optPBE-vdW gives KInO2 [#194] a Hill-averaged shear modulus GH of 46.98 GPa, a polycrystalline Young's modulus (Hill) of 119.7 GPa, a C11 of 170.4 GPa, a C12 of 67.78 GPa and a C13 of 41.27 GPa. PET-OMat-S (machine-learned potential) predicts that LaLuNiCu [#38] has a Hill-averaged shear modulus GH of 21.02 GPa, a polycrystalline Young's modulus (Hill) of 56.63 GPa, a Voigt-Reuss-Hill Poisson ratio ν_VRH of 0.347, a polycrystalline longitudinal sound velocity of 3.272 km/s, a polycrystalline transverse sound velocity of 1.585 km/s and a ΘD (elastic) of 190.3 K. PBEsol predicts that CsKHfF6 [#149] has a Hill-averaged shear modulus GH of 6.82 GPa, a polycrystalline Young's modulus (Hill) of 17.94 GPa, a C11 of 34.51 GPa, a C12 of 21.09 GPa and a C13 of 10.34 GPa. PBEsol gives ordered Mg0.5Cd0.5GeAs2 [#82] a Hill-averaged shear modulus GH of 26.68 GPa, a polycrystalline Young's modulus (Hill) of 69.50 GPa, a C11 of 86.27 GPa, a C12 of 46.23 GPa and a C13 of 47.50 GPa. PBEsol gives Ga4B2As3Sb3 [#156] a Hill-averaged shear modulus GH of 32.51 GPa, a polycrystalline Young's modulus (Hill) of 83.85 GPa, a C11 of 99.15 GPa, a C12 of 48.80 GPa, a C13 of 38.80 GPa and a C33 of 153.8 GPa. PET-OMAD-S+D3(BJ) (machine-learned potential) gives Ba3Sr3SSe3Te2 [Cm] a Hill-averaged shear modulus GH of 24.29 GPa, a polycrystalline Young's modulus (Hill) of 61.16 GPa, a largest normal-mode wavenumber at the simulation cell's Brillouin-zone center of 193.4 cm-1, an E_mix (ref. Ba6SSe3Te2 and Sr6SSe3Te2, both C2/m) of 4.264 meV atom⁻¹, a Voigt-Reuss-Hill Poisson ratio ν_VRH of 0.259 and a polycrystalline longitudinal sound velocity of 3.827 km/s. PBEsol gives SrN3Br [#11] a Hill-averaged shear modulus GH of 22.70 GPa, a polycrystalline Young's modulus (Hill) of 57.71 GPa, a Voigt-Reuss-Hill Poisson ratio ν_VRH of 0.271, a polycrystalline longitudinal sound velocity of 4.285 km/s and a polycrystalline transverse sound velocity of 2.401 km/s. PET-MAD-S 1.6+D3(BJ) (machine-learned potential) predicts that Al2Ga2TeSSe4 [Pm] has a Hill-averaged shear modulus GH of 20.61 GPa, a polycrystalline Young's modulus (Hill) of 52.80 GPa, a largest normal-mode wavenumber at the simulation cell's Brillouin-zone center of 390.6 cm-1, an E_mix (ref. AlGaSSe2 and AlGaTeSe2, both R3m) of 14.77 meV atom⁻¹ and a Voigt-Reuss-Hill Poisson ratio ν_VRH of 0.281. MACE-MPA-0 (machine-learned potential) predicts that Al6N2P2SbAs [#1] has a Hill-averaged shear modulus GH of 38.02 GPa, a polycrystalline Young's modulus (Hill) of 99.91 GPa, a Voigt-Reuss-Hill Poisson ratio ν_VRH of 0.314, a polycrystalline longitudinal sound velocity of 6.391 km/s, a polycrystalline transverse sound velocity of 3.328 km/s and a ΘD (elastic) of 422.4 K. MACE-MPA-0 (machine-learned potential) gives NbNiCuAl [F-43m] a Hill-averaged shear modulus GH of 54.56 GPa, a polycrystalline Young's modulus (Hill) of 148.3 GPa, a C11 of 210.4 GPa, a C12 of 157.1 GPa, a C44 of 87.85 GPa and a Voigt-Reuss-Hill Poisson ratio ν_VRH of 0.359. PET-OMat-S (machine-learned potential) predicts that HfRh2Ga [#139] has a Hill-averaged shear modulus GH of 73.08 GPa, a polycrystalline Young's modulus (Hill) of 194.1 GPa, a C11 of 252.6 GPa, a C12 of 151.2 GPa, a C13 of 156.3 GPa and a C33 of 255.8 GPa. PET-OMat-S (machine-learned potential) gives WTi3Si4 [#25] a Hill-averaged shear modulus GH of 61.10 GPa, a polycrystalline Young's modulus (Hill) of 162.0 GPa, a Voigt-Reuss-Hill Poisson ratio ν_VRH of 0.326, a polycrystalline longitudinal sound velocity of 6.206 km/s, a polycrystalline transverse sound velocity of 3.157 km/s and a ΘD (elastic) of 428.1 K. PET-MAD-S 1.6 (machine-learned potential) gives HfNbTi2C4 [#65] a Hill-averaged shear modulus GH of 176.0 GPa, a polycrystalline Young's modulus (Hill) of 427.4 GPa, a Voigt-Reuss-Hill Poisson ratio ν_VRH of 0.214, a polycrystalline longitudinal sound velocity of 7.878 km/s, a polycrystalline transverse sound velocity of 4.751 km/s and a ΘD (elastic) of 702.1 K. PET-MAD-S 1.6 (machine-learned potential) gives Sr2Ag2SeTeF2 [#99] a Hill-averaged shear modulus GH of 24.46 GPa, a polycrystalline Young's modulus (Hill) of 63.91 GPa, a C11 of 97.75 GPa, a C12 of 32.56 GPa, a C13 of 43.25 GPa and a C33 of 66.18 GPa. PET-MAD-S 1.6 (machine-learned potential) gives ordered AlP0.2Sb0.8 [#44] a Hill-averaged shear modulus GH of 30.88 GPa, a polycrystalline Young's modulus (Hill) of 78.04 GPa, a Voigt-Reuss-Hill Poisson ratio ν_VRH of 0.264, a Vickers hardness (empirical model) of 4.663 GPa, a polycrystalline longitudinal sound velocity of 4.937 km/s and a polycrystalline transverse sound velocity of 2.797 km/s. MACE-MPA-0 (machine-learned potential) predicts that LaY2Tl3S3TeSe2 [Cm] has a Hill-averaged shear modulus GH of 14.78 GPa, a polycrystalline Young's modulus (Hill) of 38.57 GPa, a largest normal-mode wavenumber at the simulation cell's Brillouin-zone center of 223.4 cm-1, an E_mix (ref. La3Tl3S3TeSe2 and Y3Tl3S3TeSe2, both Cm) of 3.089 meV atom⁻¹, a Voigt-Reuss-Hill Poisson ratio ν_VRH of 0.304 and a polycrystalline longitudinal sound velocity of 2.970 km/s. PET-OMAD-S (machine-learned potential) gives B2 RuGa [Pm-3m] a Hill-averaged shear modulus GH of 89.58 GPa, a polycrystalline Young's modulus (Hill) of 234.8 GPa, a C11 of 296.9 GPa, a C12 of 161.2 GPa, a C44 of 107.9 GPa and a largest normal-mode wavenumber at the simulation cell's Brillouin-zone center of 257.1 cm-1. r2SCAN gives SrAg2S2 [#139] a Hill-averaged shear modulus GH of 19.14 GPa, a polycrystalline Young's modulus (Hill) of 52.29 GPa, a C11 of 114.4 GPa, a C12 of 42.52 GPa and a C13 of 39.50 GPa. PBEsol predicts that NaSeO4 [#2] has a Hill-averaged shear modulus GH of 13.62 GPa, a polycrystalline Young's modulus (Hill) of 35.14 GPa, a Voigt-Reuss-Hill Poisson ratio ν_VRH of 0.290, a polycrystalline longitudinal sound velocity of 3.798 km/s and a polycrystalline transverse sound velocity of 2.067 km/s. PBEsol predicts that Li2ScGaSe4 [#82] has a Hill-averaged shear modulus GH of 10.43 GPa, a polycrystalline Young's modulus (Hill) of 28.45 GPa, a C11 of 43.08 GPa, a C12 of 27.51 GPa and a C13 of 32.08 GPa. PBEsol predicts that In3Ga3Sb2As3P [#8] has a Hill-averaged shear modulus GH of 29.59 GPa, a polycrystalline Young's modulus (Hill) of 75.52 GPa, a largest normal-mode wavenumber at the simulation cell's Brillouin-zone center of 324.8 cm-1, an E_mix (ref. In3Ga3Sb2P4 and In3Ga3Sb2As4, both Cm) of 4.620 meV atom⁻¹, a Voigt-Reuss-Hill Poisson ratio ν_VRH of 0.276 and a Vickers hardness (empirical model) of 4.468 GPa. PET-OMAD-S (machine-learned potential) predicts that CsKAgSb [Ama2] has a Hill-averaged shear modulus GH of 8.75 GPa, a polycrystalline Young's modulus (Hill) of 22.13 GPa, a largest normal-mode wavenumber at the simulation cell's Brillouin-zone center of 190.4 cm-1, a Voigt-Reuss-Hill Poisson ratio ν_VRH of 0.264, a polycrystalline longitudinal sound velocity of 2.459 km/s and a polycrystalline transverse sound velocity of 1.393 km/s. MACE-MPA-0 (machine-learned potential) gives HfNbTa2Ge2 [#63] a Hill-averaged shear modulus GH of 48.74 GPa, a polycrystalline Young's modulus (Hill) of 133.9 GPa, a largest normal-mode wavenumber at the simulation cell's Brillouin-zone center of 240.5 cm-1, a Voigt-Reuss-Hill Poisson ratio ν_VRH of 0.374, a polycrystalline longitudinal sound velocity of 4.481 km/s and a polycrystalline transverse sound velocity of 2.012 km/s. PET-OMat-S+D3(BJ) (machine-learned potential) predicts that In2Al4Se5S [#8] has a Hill-averaged shear modulus GH of 14.24 GPa, a polycrystalline Young's modulus (Hill) of 35.67 GPa, a largest normal-mode wavenumber at the simulation cell's Brillouin-zone center of 435.7 cm-1, an E_mix (ref. InAl2S3 and InAl2Se3, both C2/m) of -4.230 meV atom⁻¹ and a Voigt-Reuss-Hill Poisson ratio ν_VRH of 0.253.